DFT results

ordered Co2Hf0.5Zr0.5Ni2 in Cmmm, orthorhombic, fixed Co4HfZrSi4 cell; r²SCAN; density of states within about 0.2 eV of the Fermi level 0.696 states/eV per atom; spin polarisation near the Fermi level -39.74 %; largest spin moment on one atom 1.679 μB
Ag3Cd2In3 in P-6m2, hexagonal; PBE; density of states within about 0.2 eV of the Fermi level 0.313 states/eV per atom
ordered Hf0.5Zr0.5 in P-6m2, hexagonal; WC; density of states within about 0.2 eV of the Fermi level 0.976 states/eV per atom; mean Fermi velocity 3.207 10⁵ m/s
Ta3W4 in C2/m, monoclinic; PBEsol; density of states within about 0.2 eV of the Fermi level 0.544 states/eV per atom
Ge2Si in I4/mmm, tetragonal; r²SCAN (remark: doubtful); density of states within about 0.2 eV of the Fermi level 0.389 states/eV per atom
HfSe2Sn2Te4, 2D form, fixed Sn2GeTe4Se2 cell; PBEsol; density of states within about 0.2 eV of the Fermi level 0.252 states/eV per atom
tungsten monophosphide in I41md, tetragonal; PBE; density of states within about 0.2 eV of the Fermi level 0.528 states/eV per atom; mean Fermi velocity 4.821 10⁵ m/s; shear modulus (Hill average) 120.8 GPa; Young's modulus (Hill average) 310.6 GPa; elastic constant C11 410.4 GPa; elastic constant C12 183.2 GPa
Al2NiPt in P4/mmm, tetragonal, under +3.38% shear between [010] and [001]; LDA; density of states within about 0.2 eV of the Fermi level 0.379 states/eV per atom; mean Fermi velocity 7.623 10⁵ m/s
O6ReW, 2D form; PBEsol; density of states within about 0.2 eV of the Fermi level 0.237 states/eV per atom
AuPdSi2 in Cmcm, orthorhombic; optB88-vdW; density of states within about 0.2 eV of the Fermi level 0.389 states/eV per atom
tantalum monophosphide in P-6m2, hexagonal; optB88-vdW; density of states within about 0.2 eV of the Fermi level 0.158 states/eV per atom; mean Fermi velocity 3.546 10⁵ m/s; shear modulus (Hill average) 124.6 GPa; Young's modulus (Hill average) 308.9 GPa; elastic constant C11 288.8 GPa; elastic constant C12 115.6 GPa
AsIn2N in Pmn21, orthorhombic, fixed In2NSb cell; PBE; density of states within about 0.2 eV of the Fermi level 0.314 states/eV per atom